Simulation summary

formula & space group & system & method & work function [eV] \\
\hline
Hf3P & Cmcm & (010) surface, 15.4 Å film & WC & 3.47 \\